r2SCAN predicts that Ga3 Mg1 Y1 (Cmcm, orthorhombic) has a real permittivity ε′ at 633 nm of 4.7 and an imaginary part of the dielectric constant at a wavelength of 633 nm of 20. r2SCAN gives Al1 In3 Sc2 (Cmmm, orthorhombic) a real permittivity ε′ at 633 nm of -2.6 and an imaginary part of the dielectric constant at a wavelength of 633 nm of 26. r2SCAN predicts that Ca2 Cu1 Ga2 (C2/m, monoclinic) has a real permittivity ε′ at 633 nm of -7.3 and an imaginary part of the dielectric constant at a wavelength of 633 nm of 16. r2SCAN gives Cu1 Nb1 Zn1 (I4mm, tetragonal) a real permittivity ε′ at 633 nm of 0.92 and an imaginary part of the dielectric constant at a wavelength of 633 nm of 10. r2SCAN gives PtAuSb (C2/m) a real permittivity ε′ at 633 nm of -14 and an imaginary part of the dielectric constant at a wavelength of 633 nm of 21. r2SCAN predicts that Bi2 Hf1 Mg1 Pd2 (I-42d, tetragonal) has a real permittivity ε′ at 633 nm of 14 and an imaginary part of the dielectric constant at a wavelength of 633 nm of 18. r2SCAN gives Mg1 Rh1 Ru1 V1 (F-43m, cubic) a real permittivity ε′ at 633 nm of 1.2 and an imaginary part of the dielectric constant at a wavelength of 633 nm of 47. r2SCAN predicts that YO (yttrium monoxide) (Fddd, orthorhombic) has a real permittivity ε′ at 633 nm of -1.3 and an imaginary part of the dielectric constant at a wavelength of 633 nm of 4.8.